Calculated properties

Crystal; System; Functional; Remark; Result
BPSG (Si₂₈B₆P₄O₇₅ model, Si:B:P = 14:3:2); reaction P=O + H2O → P(OH)-OH of one molecule with one P=O bond, at one 1.46 Å P=O bond of the attacked PO4 unit, selected for low transition-state energy, the doubly bonded O bound to 1 P; transition-state theory on r2SCAN+rVV10; "not checked against measurements; the glass is a bond-switching model; other bonds change too; a higher saddle may lie on the way; no tunnelling or back reaction"; log₁₀ A (pre-exponential factor A in s⁻¹, with zero-point correction, 900 °C) 12.6
a-SiN:H with 20 at.% H (Si₄₄N₆₂H₂₆ model); reaction Si-H + H2S → Si-SH + H2 of one molecule with one Si-H bond, r(Si–H) = 1.48 Å, one bond selected for low E_TS, attacked Si CN = 1 (H) + 3 (N), leaving H CN = 1 (Si); transition-state theory on r2SCAN+rVV10; "not checked against measurements; the glass is a bond-switching model; other bonds change too; no tunnelling or back reaction"; "log₁₀ A (pre-exponential factor A in s⁻¹, with zero-point correction, 25 °C) 12.4; log10(k/s⁻¹) at 400 °C, with the molecule already next to the bond -1.7; log10 of the reaction rate per bond in s⁻¹ at 400 °C, in equilibrium with the gas at 1 bar -3.1; log₁₀ A (pre-exponential factor A in s⁻¹, with zero-point correction, 400 °C) 12.1; log10(k/s⁻¹) at 900 °C, with the molecule already next to the bond 4.1; log10 of the reaction rate per bond in s⁻¹ at 900 °C, in equilibrium with the gas at 1 bar 0.6"
Zn₂SiO₄ (amorphous); reaction Zn-O + H2O → Zn-OH + H-O of one molecule with one Zn-O bond, one representative site: d(Zn–O) = 2.07 Å, attacked Zn neighbors 5 O, leaving O neighbors 1 Si + 3 Zn, ∠Zn–O–X = 96°, 117°, 121° from this bond; transition-state theory on r2SCAN+rVV10; "not checked against measurements; a learned potential made the glass; other bonds change too; rough, as the saddle's unstable mode wasn't resolved; a higher saddle may lie on the way; no tunnelling or back reaction"; "log₁₀ A (pre-exponential factor A in s⁻¹, with zero-point correction, 25 °C) 14.0; log₁₀ A (pre-exponential factor A in s⁻¹, with zero-point correction, 400 °C) 13.5; log₁₀ A (pre-exponential factor A in s⁻¹, with zero-point correction, 900 °C) 13.3"
non-crystalline SiC hydrogenated to 42 at.% H (cell formula Si₄₀C₄₄H₆₀); reaction Si-H + H2 → Si-H + H2 of one molecule with one Si-H bond, r(Si–H) = 1.49 Å, one bond selected for low E_TS, attacked Si CN = 1 (H) + 3 (C), leaving H CN = 1 (Si); transition-state theory on r2SCAN+rVV10; "not checked against measurements; the glass is a bond-switching model; other bonds change too; no tunnelling or back reaction"; "log₁₀ A (pre-exponential factor A in s⁻¹, with zero-point correction, 25 °C) 12.2; log10(k/s⁻¹) at 400 °C, with the molecule already next to the bond -5.2; log10 of the reaction rate per bond in s⁻¹ at 400 °C, in equilibrium with the gas at 1 bar -10.5; log₁₀ A (pre-exponential factor A in s⁻¹, with zero-point correction, 400 °C) 11.9; log10(k/s⁻¹) at 900 °C, with the molecule already next to the bond 1.8; log10 of the reaction rate per bond in s⁻¹ at 900 °C, in equilibrium with the gas at 1 bar -3.2"
porous organosilicate glass (SiCOH) with two methyl groups to three Si (modelled as Si27C18O45H54); reaction Si-O + H2O → Si-OH + H-O of one molecule with one Si-O bond, at one 1.61 Å bond picked for a low transition state, with the attacked Si bonded to 4 O, and the leaving O to 2 Si at an angle of 148° to the bond; transition-state theory on r2SCAN+rVV10; "not checked against measurements; the glass is a bond-switching model; no tunnelling or back reaction"; log₁₀ A (pre-exponential factor A in s⁻¹, with zero-point correction, 900 °C) 11.8
hydrogenated amorphous silicon carbonitride (SiCN:H) with 39% H (modelled as Si36N22C28H54); reaction Si-C + H2S → Si-SH + H-C of one molecule with one Si-C bond, at one 1.92 Å bond picked for a low transition state, with the attacked Si bonded to 2 N and 2 C, and the leaving C to 1 H and 3 Si at angles of 93°, 102° and 146° to the bond; transition-state theory on r2SCAN+rVV10; "not checked against measurements; the glass is a bond-switching model; a higher saddle may lie on the way; no tunnelling or back reaction"; log₁₀ A (pre-exponential factor A in s⁻¹, with zero-point correction, 900 °C) 11.2
P-doped silica glass (PSG, atomic P/Si = 1/8, Si₃₂P₄O₇₄ supercell); reaction P-O + NH3 → P-NH2 + H-O of one molecule with one P-O bond, for one 1.57 Å bond taken as typical, with O (linking 1 P and 1 Si at 134°) displaced from the attacked P (4-fold coordinated by O); transition-state theory on r2SCAN+rVV10; "not checked against measurements; the glass is a bond-switching model; the highest of 2 saddles; the H passes by way of another atom; a higher saddle may lie on the way; no tunnelling or back reaction"; log₁₀ A (pre-exponential factor A in s⁻¹, with zero-point correction, 900 °C) 10.8
amorphous SiO₂ (OH/Si = 1/6, modeled as Si₃₆O₇₅H₆); reaction Si-O + H2 → Si-H + H-O of one molecule with one Si-O bond, for one 1.63 Å Si–O bond selected for low product energy, attacked Si coordinated by 4 O, leaving O by 2 Si, Si–O–Si angle 125°; transition-state theory on r2SCAN+rVV10; "not checked against measurements; the glass is a bond-switching model; no tunnelling or back reaction"; "log₁₀ A (pre-exponential factor A in s⁻¹, with zero-point correction, 25 °C) 12.4; log10(k/s⁻¹) at 400 °C, with the molecule already next to the bond -5.2; log10 of the reaction rate per bond in s⁻¹ at 400 °C, in equilibrium with the gas at 1 bar -13.0; log₁₀ A (pre-exponential factor A in s⁻¹, with zero-point correction, 400 °C) 12.2; log10(k/s⁻¹) at 900 °C, with the molecule already next to the bond 2.0; log10 of the reaction rate per bond in s⁻¹ at 900 °C, in equilibrium with the gas at 1 bar -4.7"
amorphous SiOCN with 11 at.% H (Si₄₀O₄₀N₁₈C₁₀H₁₄ model); reaction Si-C + H2 → Si-H + H-C of one molecule with one Si-C bond, at one 1.83 Å bond picked as typical, with the attacked Si bonded to 1 O, 1 N and 2 C, and the leaving C to 4 Si at angles of 105°, 107° and 117° to the bond; transition-state theory on r2SCAN+rVV10; "not checked against measurements; the glass is a bond-switching model; other bonds change too; no tunnelling or back reaction"; "log₁₀ A (pre-exponential factor A in s⁻¹, with zero-point correction, 25 °C) 8.9; log10(k/s⁻¹) at 400 °C, with the molecule already next to the bond -15.2; log10 of the reaction rate per bond in s⁻¹ at 400 °C, in equilibrium with the gas at 1 bar -17.7; log₁₀ A (pre-exponential factor A in s⁻¹, with zero-point correction, 400 °C) 9.2; log10(k/s⁻¹) at 900 °C, with the molecule already next to the bond -4.9; log10 of the reaction rate per bond in s⁻¹ at 900 °C, in equilibrium with the gas at 1 bar -7.5"
Si₅₂N₅₆H₁₆ model of Si-rich a-SiN:H with 13% hydrogen content; reaction Si-H + H2O → Si-OH + H2 of one molecule with one Si-H bond, at one 1.49 Å bond picked as typical, with the attacked Si bonded to 1 H, 1 N and 2 Si, and the leaving H to 1 Si; transition-state theory on r2SCAN+rVV10; "not checked against measurements; the glass is a bond-switching model; no tunnelling or back reaction"; "log₁₀ A (pre-exponential factor A in s⁻¹, with zero-point correction, 25 °C) 13.3; log10(k/s⁻¹) at 400 °C, with the molecule already next to the bond -4.6; log10 of the reaction rate per bond in s⁻¹ at 400 °C, in equilibrium with the gas at 1 bar -6.7; log₁₀ A (pre-exponential factor A in s⁻¹, with zero-point correction, 400 °C) 12.3; log10(k/s⁻¹) at 900 °C, with the molecule already next to the bond 2.2; log10 of the reaction rate per bond in s⁻¹ at 900 °C, in equilibrium with the gas at 1 bar -1.8"
amorphous SiBCN with 8 at.% H (Si₂₈B₂₄N₅₄C₈H₁₀ model); reaction B-N + H2 → B-H + H-N of one molecule with one B-N bond, one site selected for a low TS, d(B–N) = 1.46 Å, neighbors: 1 N + 2 C (attacked B), 1 B + 2 Si (leaving N), angles to the bond at N = 98°, 130°; transition-state theory on r2SCAN+rVV10; "not checked against measurements; the glass is a bond-switching model; the attacked bond doesn't fully break; no tunnelling or back reaction"; "log₁₀ A (pre-exponential factor A in s⁻¹, with zero-point correction, 25 °C) 8.8; log₁₀ A (pre-exponential factor A in s⁻¹, with zero-point correction, 400 °C) 9.1; log₁₀ A (pre-exponential factor A in s⁻¹, with zero-point correction, 900 °C) 9.1"
OSG network (SiCOH) of composition Si₃₂C₁₆O₄₈H₃₂ whose bridging units are 25% CH₂; reaction Si-O + H2O → Si-OH + H-O of one molecule with one Si-O bond, for one 1.62 Å Si–O bond selected for low product energy, attacked Si coordinated by 4 O, leaving O by 2 Si, Si–O–Si angle 162°; transition-state theory on r2SCAN+rVV10; "not checked against measurements; the glass is a bond-switching model; no tunnelling or back reaction"; "log₁₀ A (pre-exponential factor A in s⁻¹, with zero-point correction, 25 °C) 13.5; log10(k/s⁻¹) at 400 °C, with the molecule already next to the bond 2.6; log10 of the reaction rate per bond in s⁻¹ at 400 °C, in equilibrium with the gas at 1 bar -1.7; log₁₀ A (pre-exponential factor A in s⁻¹, with zero-point correction, 400 °C) 12.5; log10(k/s⁻¹) at 900 °C, with the molecule already next to the bond 6.5; log10 of the reaction rate per bond in s⁻¹ at 900 °C, in equilibrium with the gas at 1 bar 1.2"
As₂Se₃ (amorphous); reaction As-As + H2O → As-OH + H-As of one molecule with one As-As bond, at one 2.55 Å bond picked as typical, with the attacked As bonded to 2 Se and 1 As, and the leaving As to 2 Se and 1 As at angles of 101° and 103° to the bond; transition-state theory on r2SCAN+rVV10; "not checked against measurements; a learned potential made the glass; the attacked bond doesn't fully break; no tunnelling or back reaction"; log₁₀ A (pre-exponential factor A in s⁻¹, with zero-point correction, 900 °C) 12.4
silicon oxycarbide (amorphous, 9 at% C, 0 at% H, model formula Si₄₂C₁₀O₆₄); reaction Si-O + H2 → Si-H + H-O of one molecule with one Si-O bond, at a typical Si–O–Si linkage of 121°, breaking bond 1.61 Å, target Si bonded to 4 O, leaving O to 2 Si; transition-state theory on r2SCAN+rVV10; "not checked against measurements; the glass is a bond-switching model; the attacked bond doesn't fully break; no tunnelling or back reaction"; "log₁₀ A (pre-exponential factor A in s⁻¹, with zero-point correction, 25 °C) 9.4; log10(k/s⁻¹) at 400 °C, with the molecule already next to the bond -8.3; log10 of the reaction rate per bond in s⁻¹ at 400 °C, in equilibrium with the gas at 1 bar -10.6; log₁₀ A (pre-exponential factor A in s⁻¹, with zero-point correction, 400 °C) 9.4; log10(k/s⁻¹) at 900 °C, with the molecule already next to the bond -0.9; log10 of the reaction rate per bond in s⁻¹ at 900 °C, in equilibrium with the gas at 1 bar -3.3"
amorphous Si2N2O; reaction Si-N + H2O → Si-OH + H-N of one molecule with one Si-N bond, at one 1.88 Å bond picked for a low transition state, with the attacked Si bonded to 4 N, and the leaving N to 3 Si at angles of 89° and 156° to the bond; transition-state theory on r2SCAN+rVV10; "not checked against measurements; a learned potential made the glass; other bonds change too; rough, as the saddle's unstable mode wasn't resolved; no tunnelling or back reaction"; "log₁₀ A (pre-exponential factor A in s⁻¹, with zero-point correction, 25 °C) 12.5; log10(k/s⁻¹) at 400 °C, with the molecule already next to the bond 11.9; log10 of the reaction rate per bond in s⁻¹ at 400 °C, in equilibrium with the gas at 1 bar 3.5; log₁₀ A (pre-exponential factor A in s⁻¹, with zero-point correction, 400 °C) 12.8; log10(k/s⁻¹) at 900 °C, with the molecule already next to the bond 12.4; log10 of the reaction rate per bond in s⁻¹ at 900 °C, in equilibrium with the gas at 1 bar 3.9"
amorphous fluorinated silicon oxide (SiOF) with 7 at.% fluorine (simulation cell Si₃₆F₈O₆₈); reaction Si-F + HBr → Si-Br + HF of one molecule with one Si-F bond, r(Si–F) = 1.59 Å, one bond selected for low E_TS, attacked Si CN = 1 (F) + 3 (O), leaving F CN = 1 (Si); transition-state theory on r2SCAN+rVV10; "not checked against measurements; the glass is a bond-switching model; no tunnelling or back reaction"; log₁₀ A (pre-exponential factor A in s⁻¹, with zero-point correction, 900 °C) 11.8
densified amorphous SiO2; reaction Si-O + HF → Si-F + H-O of one molecule with one Si-O bond, at one 1.65 Å bond picked for a low transition state, with the attacked Si bonded to 4 O, and the leaving O to 2 Si at an angle of 124° to the bond; transition-state theory on r2SCAN+rVV10; "not checked against measurements; the glass is a bond-switching model; no tunnelling or back reaction"; log₁₀ A (pre-exponential factor A in s⁻¹, with zero-point correction, 900 °C) 13.4
borosilicate glass with four B to 15 Si (modelled as Si30B8O72); reaction B-O + HF → B-F + H-O of one molecule with one B-O bond, at one 1.36 Å bond picked as typical, with the attacked B bonded to 3 O, and the leaving O to 1 B and 1 Si at an angle of 145° to the bond; transition-state theory on r2SCAN+rVV10; "not checked against measurements; the glass is a bond-switching model; the attacked bond doesn't fully break; no tunnelling or back reaction"; "log₁₀ A (pre-exponential factor A in s⁻¹, with zero-point correction, 25 °C) 13.5; log10(k/s⁻¹) at 400 °C, with the molecule already next to the bond 4.5; log10 of the reaction rate per bond in s⁻¹ at 400 °C, in equilibrium with the gas at 1 bar 1.0; log₁₀ A (pre-exponential factor A in s⁻¹, with zero-point correction, 400 °C) 12.6; log10(k/s⁻¹) at 900 °C, with the molecule already next to the bond 7.7; log10 of the reaction rate per bond in s⁻¹ at 900 °C, in equilibrium with the gas at 1 bar 3.0"
OSG (SiCOH) with one methyl group per Si atom (modeled as Si₂₂C₂₂O₃₃H₆₆); reaction Si-CH3 + HF → Si-F + CH4 of one molecule with one Si-CH3 bond, one bond chosen as representative, 1.84 Å long, coordination 3 O + 1 C at the attacked Si and 3 H + 1 Si at the leaving C, angles to the bond at that C 110°, 111°, 113°; transition-state theory on r2SCAN+rVV10; "not checked against measurements; the glass is a bond-switching model; no tunnelling or back reaction"; log₁₀ A (pre-exponential factor A in s⁻¹, with zero-point correction, 900 °C) 12.3
OSG (SiCOH) with one methyl group per three Si atoms (modeled as Si₃₀C₁₀O₅₅H₃₀); reaction Si-CH3 + HCl → Si-Cl + CH4 of one molecule with one Si-CH3 bond, one bond chosen as representative, 1.84 Å long, coordination 3 O + 1 C at the attacked Si and 3 H + 1 Si at the leaving C, angles to the bond at that C 107°, 113°, 114°; transition-state theory on r2SCAN+rVV10; "not checked against measurements; the glass is a bond-switching model; no tunnelling or back reaction"; "log₁₀ A (pre-exponential factor A in s⁻¹, with zero-point correction, 25 °C) 11.6; log10(k/s⁻¹) at 400 °C, with the molecule already next to the bond -3.9; log10 of the reaction rate per bond in s⁻¹ at 400 °C, in equilibrium with the gas at 1 bar -7.4; log₁₀ A (pre-exponential factor A in s⁻¹, with zero-point correction, 400 °C) 11.7; log10(k/s⁻¹) at 900 °C, with the molecule already next to the bond 2.7; log10 of the reaction rate per bond in s⁻¹ at 900 °C, in equilibrium with the gas at 1 bar -1.7"
GeO₂ (amorphous); reaction Ge-O + H2O → Ge-OH + H-O of one molecule with one Ge-O bond, single site chosen for a low-energy TS and product: bond length 1.77 Å, Ge under attack bound to 4 O, departing O bound to 2 Ge with a bond angle of 114°; transition-state theory on r2SCAN+rVV10; "not checked against measurements; a learned potential made the glass; no tunnelling or back reaction"; log₁₀ A (pre-exponential factor A in s⁻¹, with zero-point correction, 900 °C) 13.8
amorphous SiOₓ with x = 1.5 (modelled as Si44O66); reaction Si-Si + HF → Si-F + H-Si of one molecule with one Si-Si bond, at one 2.34 Å bond picked as typical, with the attacked Si bonded to 2 O and 2 Si, and the leaving Si to 4 Si at angles of 96°, 97° and 104° to the bond; transition-state theory on r2SCAN+rVV10; "not checked against measurements; the glass is a bond-switching model; other bonds change too; no tunnelling or back reaction"; "log₁₀ A (pre-exponential factor A in s⁻¹, with zero-point correction, 25 °C) 15.3; log10(k/s⁻¹) at 400 °C, with the molecule already next to the bond 4.2; log10 of the reaction rate per bond in s⁻¹ at 400 °C, in equilibrium with the gas at 1 bar -2.9; log₁₀ A (pre-exponential factor A in s⁻¹, with zero-point correction, 400 °C) 14.3; log10(k/s⁻¹) at 900 °C, with the molecule already next to the bond 8.3; log10 of the reaction rate per bond in s⁻¹ at 900 °C, in equilibrium with the gas at 1 bar 1.0"
Al₂SiO₅ (amorphous); reaction Si-O + H2O → Si-OH + H-O of one molecule with one Si-O bond, local environment of one typical 1.66 Å bond: 4 O around the attacked Si, 1 Si and 2 Al around the leaving O, whose remaining bonds make 106° and 116° with that bond; transition-state theory on r2SCAN+rVV10; "not checked against measurements; a learned potential made the glass; other bonds change too; the highest of 2 saddles; includes the molecule's move from another atom, where it may react more easily; rough, as the saddle's unstable mode wasn't resolved; the attacked bond doesn't fully break; a higher saddle may lie on the way; no tunnelling or back reaction"; "log₁₀ A (pre-exponential factor A in s⁻¹, with zero-point correction, 25 °C) 14.2; log₁₀ A (pre-exponential factor A in s⁻¹, with zero-point correction, 400 °C) 13.8; log₁₀ A (pre-exponential factor A in s⁻¹, with zero-point correction, 900 °C) 13.8"
Si₄O₅N₂ (amorphous); reaction Si-O + NH3 → Si-NH2 + H-O of one molecule with one Si-O bond, one bond selected for low TS and product energies, r = 1.67 Å, CN(attacked Si) = 3 O + 1 N, CN(leaving O) = 2 Si, angle at the leaving atom 91°; transition-state theory on r2SCAN+rVV10; "not checked against measurements; a learned potential made the glass; other bonds change too; the highest of 2 saddles; the molecule is no longer intact at the start; no tunnelling or back reaction"; "log₁₀ A (pre-exponential factor A in s⁻¹, with zero-point correction, 25 °C) 15.2; log10(k/s⁻¹) at 400 °C, with the molecule already next to the bond 7.0; log₁₀ A (pre-exponential factor A in s⁻¹, with zero-point correction, 400 °C) 14.0; log10(k/s⁻¹) at 900 °C, with the molecule already next to the bond 9.6; log₁₀ A (pre-exponential factor A in s⁻¹, with zero-point correction, 900 °C) 13.7"
Ta₂O₅ (amorphous); reaction Ta-O + HF → Ta-F + H-O of one molecule with one Ta-O bond, one scissile bond of 2.01 Å selected for a low-lying transition state, with 5 O around the target Ta and 3 Ta around the leaving O, whose other bonds are at 100° and 141° to it; transition-state theory on r2SCAN+rVV10; "not checked against measurements; a learned potential made the glass; the attacked bond doesn't fully break; no tunnelling or back reaction"; "log₁₀ A (pre-exponential factor A in s⁻¹, with zero-point correction, 25 °C) 13.4; log₁₀ A (pre-exponential factor A in s⁻¹, with zero-point correction, 400 °C) 13.0; log₁₀ A (pre-exponential factor A in s⁻¹, with zero-point correction, 900 °C) 12.9"
amorphous CaMgSi2O6; reaction Mg-O + H2O → Mg-OH + H-O of one molecule with one Mg-O bond, at one 2.01 Å bond picked as typical, with the attacked Mg bonded to 6 O, and the leaving O to 1 Si, 2 Mg and 1 Ca at angles of 100°, 110° and 126° to the bond; transition-state theory on r2SCAN+rVV10; "not checked against measurements; a learned potential made the glass; other bonds change too; includes the molecule's move from another atom, where it may react more easily; the attacked bond doesn't fully break; no tunnelling or back reaction"; "log₁₀ A (pre-exponential factor A in s⁻¹, with zero-point correction, 25 °C) 13.1; log₁₀ A (pre-exponential factor A in s⁻¹, with zero-point correction, 400 °C) 13.2; log₁₀ A (pre-exponential factor A in s⁻¹, with zero-point correction, 900 °C) 13.3"
Al₂O₃ (amorphous); reaction Al-O + H2 → Al-H + H-O of one molecule with one Al-O bond, representative scissile bond of 1.79 Å, attacked Al center 5-fold coordinated by O, departing O 3-fold by Al, angled 121° and 129° from that bond; transition-state theory on r2SCAN+rVV10; "not checked against measurements; a learned potential made the glass; includes the molecule's move from another atom, where it may react more easily; rough, as the saddle's unstable mode wasn't resolved; the attacked bond doesn't fully break; a higher saddle may lie on the way; no tunnelling or back reaction"; "log₁₀ A (pre-exponential factor A in s⁻¹, with zero-point correction, 25 °C) 12.4; log₁₀ A (pre-exponential factor A in s⁻¹, with zero-point correction, 400 °C) 12.6; log₁₀ A (pre-exponential factor A in s⁻¹, with zero-point correction, 900 °C) 12.6"
HfSiO₄ (amorphous); reaction Hf-O + NH3 → Hf-NH2 + H-O of one molecule with one Hf-O bond, reaction at one typical 2.11 Å bond, where the attacked Hf has 6 O ligands and the departing O binds 1 Si and 2 Hf at 92° and 135° to that bond; transition-state theory on r2SCAN+rVV10; "not checked against measurements; a learned potential made the glass; other bonds change too; the attacked bond doesn't fully break; no tunnelling or back reaction"; "log₁₀ A (pre-exponential factor A in s⁻¹, with zero-point correction, 25 °C) 14.4; log₁₀ A (pre-exponential factor A in s⁻¹, with zero-point correction, 400 °C) 13.6; log₁₀ A (pre-exponential factor A in s⁻¹, with zero-point correction, 900 °C) 13.5"
amorphous SiCN:H with a hydrogen content of 21 at.% (simulation cell Si₄₆N₃₂C₂₆H₂₈); reaction Si-H + HF → Si-F + H2 of one molecule with one Si-H bond, at one 1.49 Å bond picked as typical, with the attacked Si bonded to H at 1.49, N at 1.87, C at 1.88 and C at 1.98 Å, and the leaving H to 1 Si; transition-state theory on r2SCAN+rVV10; "not checked against measurements; the glass is a bond-switching model; no tunnelling or back reaction"; "log₁₀ A (pre-exponential factor A in s⁻¹, with zero-point correction, 25 °C) 14.1; log₁₀ A (pre-exponential factor A in s⁻¹, with zero-point correction, 400 °C) 13.3; log₁₀ A (pre-exponential factor A in s⁻¹, with zero-point correction, 900 °C) 13.1"
Al₃O₃N (amorphous); reaction Al-O + H2O → Al-OH + H-O of one molecule with one Al-O bond, O bound to 3 Al is displaced from Al with 3 O and 1 N ligands, at a single representative 1.72 Å bond forming Al–O–Al angles of 109° and 144°; transition-state theory on r2SCAN+rVV10; "not checked against measurements; a learned potential made the glass; other bonds change too; includes the molecule's move from another atom, where it may react more easily; rough, as the saddle's unstable mode wasn't resolved; the attacked bond doesn't fully break; no tunnelling or back reaction"; "log₁₀ A (pre-exponential factor A in s⁻¹, with zero-point correction, 25 °C) 14.0; log₁₀ A (pre-exponential factor A in s⁻¹, with zero-point correction, 400 °C) 13.6; log₁₀ A (pre-exponential factor A in s⁻¹, with zero-point correction, 900 °C) 13.5"
Na₂Si₂O₅ (amorphous); reaction Na-O + H2O → Na-OH + H-O of one molecule with one Na-O bond, one scissile bond of 2.48 Å picked for a low-energy TS, attacked Na centre bearing 4 O, departing O bearing 1 Si and 3 Na at 96°, 120° and 121° to the scissile bond; transition-state theory on r2SCAN+rVV10; "not checked against measurements; a learned potential made the glass; other bonds change too; leaves out any barrier to the bond's final parting; no tunnelling or back reaction"; "log₁₀ A (pre-exponential factor A in s⁻¹, with zero-point correction, 25 °C) 13.0; log₁₀ A (pre-exponential factor A in s⁻¹, with zero-point correction, 400 °C) 13.1; log₁₀ A (pre-exponential factor A in s⁻¹, with zero-point correction, 900 °C) 13.2"
Si₃N₄ (amorphous); reaction Si-N + H2 → Si-H + H-N of one molecule with one Si-N bond, representative scissile bond of 1.74 Å, attacked Si center 4-fold coordinated by N, departing N 3-fold by Si, angled 93° and 145° from that bond; transition-state theory on r2SCAN+rVV10; "not checked against measurements; a learned potential made the glass; other bonds change too; the attacked bond doesn't fully break; no tunnelling or back reaction"; log₁₀ A (pre-exponential factor A in s⁻¹, with zero-point correction, 900 °C) 13.2